ScTiCoRu (space group F4̄3m, no. 216); r2SCAN meta-GGA; Re εr at 633 nm wavelength: 12; absorptive part ε2 of the complex permittivity for 633 nm light: 23
Mg12In3Bi (space group P4/mmm); r2SCAN meta-GGA; Re εr at 633 nm wavelength: -26; absorptive part ε2 of the complex permittivity for 633 nm light: 22
Bi₂ScO₆ (space group P321, no. 150); r2SCAN meta-GGA; Re εr at 633 nm wavelength: 5.0; absorptive part ε2 of the complex permittivity for 633 nm light: 3.3
InSbS2 (space group R-3m); r²SCAN+rVV10; Re εr at 633 nm wavelength: 8.8; absorptive part ε2 of the complex permittivity for 633 nm light: 9.1